LiBaAl3N4 [I41/a] was studied in r2SCAN meta-GGA, where its V/N equals 12.1 Å³ per atom.